First-principles data

## AuPt$_{2}$Ca$_{3}$ [Cmmm]
r²SCAN results
states at the Fermi level per eV per atom of its element (Ca 3d): 0.23
states at the Fermi level per eV per atom of its element (Pt 5d): 0.086
states at the Fermi level per eV per atom of its element (Au 5d): 0.030

## InTi$_{4}$GeC$_{2}$ [P$\bar{6}$m2]
r²SCAN results
states at the Fermi level per eV per atom of its element (Ti 3d): 0.61
states at the Fermi level per eV per atom of its element (In 5s): 0.022
states at the Fermi level per eV per atom of its element (In 5p): 0.14
states at the Fermi level per eV per atom of its element (Ge 4s): 0.021
states at the Fermi level per eV per atom of its element (Ge 4p): 0.22
states at the Fermi level per eV per atom of its element (C 2p): 0.035

## Ga$_{4}$MnLa [Pmma]
r²SCAN results
states at the Fermi level per eV per atom of its element (La 5d): 0.37
states at the Fermi level per eV per atom of its element (La 4f): 0.078
states at the Fermi level per eV per atom of its element (Mn 3d): 0.57
states at the Fermi level per eV per atom of its element (Ga 4s): 0.041
states at the Fermi level per eV per atom of its element (Ga 4p): 0.19

## Ba3Pd2O7 [I4/mmm]
r²SCAN results
states at the Fermi level per eV per atom of its element (Ba 5d): 0.057
states at the Fermi level per eV per atom of its element (Pd 4d): 1.22
states at the Fermi level per eV per atom of its element (O 2p): 0.52